First-principles data

Formula  Space group  Case  Theory  Remark  Result
VSi₂  P6₂22, hexagonal  interstitial vanadium  LAK + defect scattering theory  not checked against measurements; only the initial slope, as a whole at.% may add far less; a host atom left its site as it relaxed  orientationally averaged specific residual resistivity (dilute limit) 76.1 μΩ cm per at.%
aqueous cleavage of the Si-Si bond of SiH(OH)-SiH2 in the ring SiH(OH)(SiH2)4 (a cluster model of amorphous silicon) by F⁻  -  3 further explicit waters, etchant at 1 mol/L, associative path  ωB97M-V/C-PCM//B3LYP-D4  this method missed its lab check  G(reactant complex) − G(separated reactants) at 25 °C 15.4 kJ/mol; relative Gibbs energy of TS1 (Si-F formation, 25 °C, separated reactants taken as zero) 31.5 kJ/mol; ΔG of the first intermediate (adduct) vs. separated reactants at 25 °C 22.0 kJ/mol; Gibbs free energy ΔG at 25 °C of the second transition state, in which the Si–Si bond breaks, referenced to infinitely separated reactants 28.3 kJ/mol; G(INT2) − G(separated reactants) at 25 °C (bond broken, new group on the center) 15.0 kJ/mol; TS3 free energy referenced to the free reactants (H transfer, 25 °C) 18.9 kJ/mol
amorphous InGaZnO_x (In/Ga/Zn molar ratio 1/1/2)  -  Ga atom (bonded to 4 O; 2.82 Å from the defect) at interstitial H (charge -1; as H on metal; nearest metals Zn at 1.6 Å, Zn at 1.9 Å, Zn at 2.6 Å, Ga at 2.8 Å and Zn at 3.2 Å)  r2SCAN meta-GGA  not checked against measurements; a learned potential made the glass; usually not the lowest form at this charge; without the cell's charged background, about 0.2 eV higher per unit of positive charge; with the core hole its sign may differ  initial-state Ga 1s binding energy relative to the average for gallium in the defect-free film -0.24 eV; initial-state gallium 1s core-electron binding energy minus that of the same atom without the defect 0.04 eV
diffusion of the Ni vacancy along the Σ3 (112)[1-10] symmetric tilt grain boundary in CsCl-type NiAl  -  -  r2SCAN meta-GGA  not checked against measurements; may depend on the cell's width  migration barrier along [1-10] 1.89 eV; migration barrier along [11-1] 2.31 eV; lowest-direction migration energy relative to bulk -0.90 eV; migration barrier in the easiest direction minus the bulk's, plus the segregation energy -0.91 eV